{"compound": "amorphous In-Zn-O with In:Zn = 1:5", "system": "Zn atom (bonded to 4 O; 2.28 Å from the defect) at interstitial H (charge +1; as a hydroxyl; nearest metals Zn at 2.2 Å, Zn at 2.3 Å, Zn at 2.4 Å, Zn at 2.5 Å and Zn at 2.6 Å)", "method": "r2SCAN", "remark": "such values missed their lab check; a learned potential made the glass", "⁶⁷Zn NQCC (C_Q) [MHz]": -15.8, "EFG tensor asymmetry": 0.78}
{"compound": "reaction Rh(acac)(cod)* → Rh(cod)* + acac* on Rh(111) precovered with 11.4 Al per nm²", "system": "1.57 nm² cell, acac: acetylacetonate, cod: 1,5-cyclooctadiene", "method": "harmonic transition-state theory on RPBE//rev-vdW-DF2", "remark": "a bond is so stretched that an adsorbate may be little more than its pieces; the layer has a lower arrangement that the search missed; the search may have missed a lower arrangement of the layer; may be too fast, as any rise to the separated fragments isn't counted", "log10 of the forward rate coefficient in s⁻¹ at 200 °C": 13.0, "log10 of the forward rate coefficient in s⁻¹ at 300 °C": 13.0, "log10 of the forward rate coefficient in s⁻¹ at 400 °C": 13.0}